Calculated properties

LDA gives a neutral Al vacancy (site 6 of 6) in Al6N3P2As in Pm (24-atom cell, from the pure elements) (remark: doubtful: it includes the strain energy of another functional's geometry) a formation energy of 3.0 eV.
r2SCAN gives cobalt substituting for silicon in tetragonal GaIr2Ni4Si in P-4m2, No. 115 (substituted fraction x = 1/4) a density of states within about 0.4 eV of the Fermi level of 0.715 states/eV per atom, a spin polarisation near the Fermi level of -48.28 %, a net spin moment of the cell of 14.39 μB and a largest spin moment on one atom of 2.091 μB.
MACE-MPA-0 (machine-learned potential) predicts that platinum substituting for iridium in tetragonal IrMg4Zn in I4/mcm, No. 140 (substituted fraction x = 1/8) has a substitution energy of -0.9 eV.
PBEsol gives a neutral vacancy on the barium sublattice (14-fold site) in tetragonal Ba5BiGe2 in I4/mcm, No. 140 (supercell size: 32 atoms) a density of states within about 0.4 eV of the Fermi level of 0.589 states/eV per atom.
r2SCAN gives Cr substituting for Nb in Ba3SrNb2O9 in P-3m1 (1 in 4) a net spin moment of the cell of 1 μB and a largest spin moment on one atom of 1.059 μB.
PET-OMat-S+D3(BJ) (machine-learned potential) gives a neutral vacancy on the copper sublattice in monoclinic CuH2K in C2/m, No. 12 (pure-element reservoirs, 32-atom supercell) a formation energy of 0.9 eV.
PBEsol gives monoclinic Co3IrTe8 in C2/m, No. 12 a density of states within about 0.4 eV of the Fermi level of 0.612 states/eV per atom.
PBEsol gives hexagonal Na3P in P63/mmc a formation energy of -0.3 eV per atom. Measurements on it find a formation enthalpy of -32 kcal/mol (Na3As type).
r2SCAN predicts that the (010) surface of VCo5 in Cmmm (10.5 Å film) (remark: doubtful: it includes the strain energy of another functional's geometry) has a surface energy of 2.6 J/m².
PBEsol gives gallium substituting for iron in tetragonal Co2FeNi in P4/mmm, No. 123 (substituted fraction x = 1/8) a density of states within about 0.4 eV of the Fermi level of 1.052 states/eV per atom, a spin polarisation near the Fermi level of -40.89 %, a net spin moment of the cell of 46.8 μB and a largest spin moment on one atom of 2.574 μB.
r2SCAN predicts that Li6SnSi2F18 in P3 has a formation energy of -3.2 eV per atom.
BLYP predicts that a neutral vacancy on the aluminum sublattice (site 1 of 2) in triclinic Al3Ba2 in P-1, No. 2 (supercell size: 30 atoms) has a density of states within about 0.4 eV of the Fermi level of 0.623 states/eV per atom.